First-principles data

Na4ZnSb2 in R-3m | PET-OMAD-S (machine-learned potential) | elastic stiffness coefficient c11 33.04 GPa | elastic stiffness coefficient c12 8.11 GPa | elastic stiffness coefficient c13 7.36 GPa | elastic stiffness coefficient c33 40.93 GPa | elastic stiffness coefficient c44 -0.46 GPa
Sn₂LaNaO₆ in R3, No. 146 | DFT (PBEsol) (remark: doubtful: the cell is unstable against strain in DFT) | elastic stiffness coefficient c11 245.4 GPa | elastic stiffness coefficient c12 134.7 GPa | elastic stiffness coefficient c13 86.53 GPa | elastic stiffness coefficient c33 174.6 GPa | elastic stiffness coefficient c44 -311.5 GPa
AuCoP in P4/nmm, No. 129 | hybrid DFT (HSE06) (remark: doubtful: the cell is unstable against strain in DFT) | elastic stiffness coefficient c11 207.1 GPa | elastic stiffness coefficient c12 85.79 GPa | elastic stiffness coefficient c13 140.3 GPa | elastic stiffness coefficient c33 291.8 GPa | elastic stiffness coefficient c44 -3.23 GPa
AlIn₄N₂As₃ in R3m, No. 160 | PET-OMAD-S (machine-learned potential) | elastic stiffness coefficient c11 39.74 GPa | elastic stiffness coefficient c12 107.4 GPa | elastic stiffness coefficient c13 52.31 GPa | elastic stiffness coefficient c33 155.1 GPa | elastic stiffness coefficient c44 21.30 GPa
HgTa₅ in P4/mmm, No. 123 | MACE-MPA-0 (machine-learned potential) (remark: doubtful: the cell is unstable against strain in DFT) | elastic stiffness coefficient c11 266.7 GPa | elastic stiffness coefficient c12 141.1 GPa | elastic stiffness coefficient c13 140.9 GPa | elastic stiffness coefficient c33 284.9 GPa | elastic stiffness coefficient c44 29.63 GPa
Zn₃CaO₄ in R3m, No. 160 | PET-MAD-S 1.6 (machine-learned potential) (remark: doubtful: the cell is unstable against strain in DFT) | elastic stiffness coefficient c11 156.8 GPa | elastic stiffness coefficient c12 121.1 GPa | elastic stiffness coefficient c13 80.94 GPa | elastic stiffness coefficient c33 213.7 GPa | elastic stiffness coefficient c44 -66.93 GPa
AlRh₂Ti in P4/mmm, No. 123 | DFT (PBEsol) (remark: doubtful: the cell is unstable against strain in DFT) | elastic stiffness coefficient c11 204.0 GPa | elastic stiffness coefficient c12 239.1 GPa | elastic stiffness coefficient c13 162.2 GPa | elastic stiffness coefficient c33 333.4 GPa | elastic stiffness coefficient c44 85.95 GPa
ZrScTe in P4/nmm, No. 129 | MACE-MPA-0 (machine-learned potential) | elastic stiffness coefficient c11 90.71 GPa | elastic stiffness coefficient c12 102.6 GPa | elastic stiffness coefficient c13 59.33 GPa | elastic stiffness coefficient c33 141.9 GPa | elastic stiffness coefficient c44 25.59 GPa
PdTa₂ in I4/mmm, No. 139 | optB86b-vdW (remark: doubtful: the cell is unstable against strain in DFT) | elastic stiffness coefficient c11 326.8 GPa | elastic stiffness coefficient c12 147.4 GPa | elastic stiffness coefficient c13 156.2 GPa | elastic stiffness coefficient c33 346.9 GPa | elastic stiffness coefficient c44 68.11 GPa
K2SrSnS4 in I-42m | SevenNet-0+D3(BJ) (machine-learned potential) | elastic stiffness coefficient c11 46.84 GPa | elastic stiffness coefficient c12 5.38 GPa | elastic stiffness coefficient c13 11.83 GPa | elastic stiffness coefficient c33 67.19 GPa | elastic stiffness coefficient c44 -1.64 GPa
ZnCaO₂ in R3̄m, No. 166 | SevenNet-l3i5 (machine-learned potential) | elastic stiffness coefficient c11 85.96 GPa | elastic stiffness coefficient c12 30.15 GPa | elastic stiffness coefficient c13 48.17 GPa | elastic stiffness coefficient c33 249.2 GPa | elastic stiffness coefficient c44 -1.78 GPa
InScBi₂O in P4/mmm, No. 123 | MACE-MPA-0 (machine-learned potential) | elastic stiffness coefficient c11 35.59 GPa | elastic stiffness coefficient c12 28.89 GPa | elastic stiffness coefficient c13 40.45 GPa | elastic stiffness coefficient c33 127.5 GPa | elastic stiffness coefficient c44 -10.27 GPa
Zr2As2S in I4/mmm | PET-MAD-S 1.6 (machine-learned potential) (remark: doubtful: the cell is unstable against strain in DFT) | elastic stiffness coefficient c11 42.58 GPa | elastic stiffness coefficient c12 114.8 GPa | elastic stiffness coefficient c13 51.03 GPa | elastic stiffness coefficient c33 82.80 GPa | elastic stiffness coefficient c44 9.88 GPa
Nb2V2C3 in R3m | PET-OMAD-S (machine-learned potential) | elastic stiffness coefficient c11 414.1 GPa | elastic stiffness coefficient c12 143.0 GPa | elastic stiffness coefficient c13 166.6 GPa | elastic stiffness coefficient c33 387.7 GPa | elastic stiffness coefficient c44 -4.45 GPa
TaNb2HfC4 in P3m1 | PET-OMat-S (machine-learned potential) (remark: doubtful: the cell is unstable against strain in DFT) | elastic stiffness coefficient c11 261.4 GPa | elastic stiffness coefficient c12 278.5 GPa | elastic stiffness coefficient c13 101.3 GPa | elastic stiffness coefficient c33 239.4 GPa | elastic stiffness coefficient c44 89.67 GPa
BiScO₂I₂ in P4mm, No. 99 | rVV10 | elastic stiffness coefficient c11 119.1 GPa | elastic stiffness coefficient c12 39.26 GPa | elastic stiffness coefficient c13 16.45 GPa | elastic stiffness coefficient c33 38.32 GPa | elastic stiffness coefficient c44 -1.43 GPa